Ba2LaO6Ru in P-1, No. 2, +1% biaxial strain in the (100) plane, other dimensions held by TPSSh (remark: not the ground state) -> magnetic moment 0.30 Bohr magnetons per atom
Ge2Mn2STe3 in R3m, No. 160 by optB88-vdW (remark: not the ground state) -> magnetic moment 1.23 Bohr magnetons per atom
NiO4W in P2/c, No. 13, +3% biaxial strain in the (100) plane, other dimensions held by BLYP+U (remark: not the ground state) -> magnetic moment 0.33 Bohr magnetons per atom
Ti3Zn2In in Cmmm by SOGGA -> magnetic moment 0.02 Bohr magnetons per atom
Co2GaTa in Fm-3m, No. 225, -3.6% biaxial strain in the (001) plane, other dimensions held by DFT-LDA -> magnetic moment 0.23 Bohr magnetons per atom
Al3Co2Ga3Ti4 in I4/mmm, No. 139 by r2SCAN+SOC -> magnetic moment 0.10 Bohr magnetons per atom
MoO4Y in C2/c, No. 15 by HSE03 -> magnetic moment 0.17 Bohr magnetons per atom
AlCo3CuW in I4/mmm, No. 139 by WC -> magnetic moment 0.13 Bohr magnetons per atom
AlMnPb in I4mm, No. 107 by WC -> magnetic moment 0.99 Bohr magnetons per atom
FeMnTe2 in P-4m2, No. 115 by rVV10 (remark: doubtful: the cells may be in different spin or electronic states, so their differences needn't come from the stated change) -> magnetic moment 0.94 Bohr magnetons per atom
CoLaNiP2 in I-4m2, No. 119 by PBEsol+SOC -> magnetic moment 0.21 Bohr magnetons per atom
NiRh2Sb in I4/mmm, No. 139 by DFT (PBEsol) -> magnetic moment 0.08 Bohr magnetons per atom
F6MnV in R-3, No. 148 by WC -> magnetic moment 0.75 Bohr magnetons per atom
SrVO2 in R-3m, on the lattice of CaVO2 by MS-B86bl -> magnetic moment 0.74 Bohr magnetons per atom
Mn2Ge in P63/mmc, +1.5% shear strain between [0001] and [11-20] by DFT-LDA -> magnetic moment 1.57 Bohr magnetons per atom
MnNa2S4Sn in I-4, No. 82, +2% biaxial strain in the (001) plane by SCAN+rVV10 -> magnetic moment 0.00 Bohr magnetons per atom
Bi2CrCuO6 in C2/m, No. 12 by HSE06 hybrid DFT -> magnetic moment 0.30 Bohr magnetons per atom
CrPt3 in Pm-3m, on the lattice of CrAu3 by WC -> magnetic moment 0.75 Bohr magnetons per atom; vs lab value: unstrained CrPt3 (Cu3Au type, Pm-3m): saturation moment per atom = 0.545 μB (0 K, ordered state)
Fe4PdV in F-43m, No. 216 by vdW-DF-cx (remark: doubtful) -> magnetic moment 1.10 Bohr magnetons per atom
MgVO3 in Cmcm, -1% uniaxial strain along [001] by AM05 -> magnetic moment 0.20 Bohr magnetons per atom
HgMn3Te4 in P1, No. 1, -3% uniaxial strain along [010] by HSE06 hybrid DFT -> magnetic moment 0.00 Bohr magnetons per atom
CoRu3Ni4 in P4/mmm by r2SCAN meta-GGA (remark: doubtful: the cell isn't fully relaxed) -> magnetic moment 0.51 Bohr magnetons per atom
Mn4Pd3Cu in P4/mmm by DFT (PBEsol) (remark: not the ground state) -> magnetic moment 2.11 Bohr magnetons per atom
Fe2Mn3Ni in C2/m, No. 12, on the lattice of Fe2Pd3Ni by SOGGA11 -> magnetic moment 2.64 Bohr magnetons per atom
Mn2Fe2HfZrSi4 in C222, +3.6% shear strain between [010] and [001] by r2SCAN meta-GGA -> magnetic moment 0.97 Bohr magnetons per atom
Br5Cs2MoO in I4mm, No. 107 by N12-SX -> magnetic moment 0.11 Bohr magnetons per atom
Au2InNi in I-4m2, No. 119, on the lattice of Au2AgIn by LDA (VWN) -> magnetic moment 0.00 Bohr magnetons per atom
Cl4CuSr in I4/mcm, No. 140 by TASK (remark: not the ground state) -> magnetic moment 0.17 Bohr magnetons per atom
BCo3Ti in Pm-3m, No. 221, on the lattice of ZrCo3B by DFT (PBEsol) -> magnetic moment 0.00 Bohr magnetons per atom
CdMn2O6Zr in R3, No. 146 by PBEsol+U -> magnetic moment 0.80 Bohr magnetons per atom
gamma′-AlNi3 in Pm-3m, No. 221 by PBEsol+SOC -> magnetic moment 0.17 Bohr magnetons per atom; vs lab value: saturation moment per atom = 0.0563 μB (magnetization measurement)
Ir3Ni in R-3m by r2SCAN meta-GGA -> magnetic moment 0.19 Bohr magnetons per atom